Calculated properties

B3LYP-D4/C-PCM gives the first intermediate in the aqueous cleavage of the V-O bond of VO(OH)2-OVO(OH)2 (a cluster model of V2O5) by F⁻ (3 further explicit waters, etchant at 1 mol/L, a path on which the metal first binds the new group; at this point: with the bond whole and a new group other than water on the metal) a V–O distance to the leaving group of 1.778 Å, an interatomic distance between V and F in the new bond of 1.796 Å and an angle between the newly bound group and the leaving group at the reaction center of 110 deg. ωB97X-D3(BJ) gives gaseous V(OMe)2⁻ (triplet, anion of: dimethoxovanadium) a V(center)–O(ligand) distance of 1.804 Å and an O–V–O interatomic angle of 180 deg. ωB97X-D3(BJ) gives gaseous VOBr3⁺ (doublet, cation of: tribromooxovanadium) a distance between V and O of 1.517 Å, a shortest centre–ligand V–Br bond distance of 2.214 Å, a longest V–Br distance from the central atom to a ligand of 2.330 Å, a minimum Br-V-Br angle of 79 deg, a ∠(Br–V–Br)_max of 119 deg and a smallest Br–V–O bond angle of 111 deg. ωB97X-D3(BJ) gives gaseous VO2 (name: vanadium dioxide) a V(center)–O(ligand) distance of 1.600 Å and an O–V–O interatomic angle of 120 deg.